[DD-PBE0 on HSE06 geometries] HfSiO4 (hafnium silicate) [I41/amd], substitutional phosphorus on the silicon site paired with a vacant silicon site, charge 0, spin 1/2, about C1 symmetry, nucleus: Hf with 8 O at 1.96 to 2.41 Å, 3.18 Å from the atom with the most spin (remark: the isotropic part lacks core polarization): ¹⁷⁷Hf Fermi contact hyperfine interaction = -5.39 MHz, ¹⁷⁷Hf anisotropic hyperfine parameter b (A∥ = a + 2b) = -0.23 MHz
[r2SCAN meta-GGA] an α-In2Se3-type monolayer of AlInSSe2 (Se-Al-S-In-Se from the bottom), relaxed from a polar start, fourfold metal below and sixfold above (remark: not checked against measurements): calculated E_gap = 1.7 eV
[r2SCAN meta-GGA] rhombohedral LaAlO3 [R-3c], Co on Al's site, net spin 3 μB at charge -1 and 2 μB at charge -2 (remark: this method missed its lab check): charge-state transition level (1-/2-) referenced to the VBM = 3.96 eV, charge-state transition level (1-/2-) under the CBM = 0.43 eV
[HSE06 on r2SCAN geometries] non-crystalline InGaZnO4 formed by cooling at 3 kelvin per picosecond, O atom (neighbours Ga at 1.85 Å (which has 5 O), Zn at 2.15 Å (4 O), In at 2.23 Å (6 O), In at 2.25 Å (5 O); 2.44 Å from the defect) at an O vacancy (charge +2; the missing O was bonded to 2 In and 1 Ga; nearest metals Ga at 2.3 Å, In at 2.5 Å, Zn at 2.6 Å, In at 2.9 Å and Zn at 3.2 Å) (remark: such values missed their lab check; a learned potential made the glass; includes a lasting rearrangement of the glass): ¹⁷O quadrupolar coupling constant C_Q = 4.05 MHz, EFG asymmetry parameter η = 0.51
[r2SCAN with HSE06 band edges] HfO2 [P42/nmc], Ni on Hf's site (remark: such peaks were too low in GaN; this method missed its lab check on levels): luminescence peak if a centre of charge -1 captures an electron radiatively = 2.80 eV
[r2SCAN+rVV10] HfS2 [P-3m1], 1T polytype, in tension along [0001], other stresses relaxed: smallest hafnium–sulfur separation at maximum stress between atoms that were neighbours at zero strain = 2.54 angstrom, length of the longest original Hf–S bond at the stress maximum = 2.54 angstrom
[HSE06 on r2SCAN geometries] InGaZnO4:Se (R3m, 11.1% substitution on the Ga site, [Se] = 1.4×10²¹ cm⁻³), crystalline, separate Ga and Zn layers, periodic dopants (q = 0, site sym. m), undoped r2SCAN cell, w/o SOC (remark: not checked against measurements; another form is close in energy, and other methods may prefer it): shift due to doping of the lowest-energy minority-spin level arising from the splitting of the valence band maximum (VBM) = -0.100 eV, VBM spectral weight in the lowest of its split levels (minority spin) = 18 %, ΔE_VBM (doped − undoped, 2nd-lowest sublevel, minority spin) = 0.007 eV, 2nd-lowest E_v sublevel spectral weight (minority spin) = 72 %
[HSE06 on r2SCAN geometries] amorphous In-Ga-Zn oxide (In:Ga:Zn = 1:1:2), O atom (bonded to 1 Ga and 3 Zn; 3.06 Å from the defect) (the higher in coupling of 2 such) at interstitial H (charge -1; as H on metal; nearest metals Zn at 1.6 Å, In at 1.9 Å, Ga at 2.5 Å, Ga at 3.0 Å and Ga at 3.4 Å) (remark: such values missed their lab check; a learned potential made the glass; usually not the lowest form at this charge; includes a lasting rearrangement of the glass): ¹⁷O quadrupolar coupling constant C_Q = -1.46 MHz